Calculated properties

Crystal & Case & Functional & Remark & C_Q(¹⁷O) [MHz] \\
\hline
low-density a-InGaZnO$_{4}$ model with ρ = 4.75 g·cm⁻³ & O atom (bonded to 1 In, 1 Ga and 1 Zn; 3.80 Å from the defect) at an O vacancy holding two H (charge +2; as one H on metal and a hydroxyl; the missing O was bonded to 1 In and 3 Zn; nearest metals Zn at 1.9 Å, In at 1.9 Å, Zn at 2.0 Å, Zn at 3.1 Å and Zn at 3.2 Å) & LAK on r2SCAN geometries & such values missed their lab check; a learned potential made the glass & 3.94 \\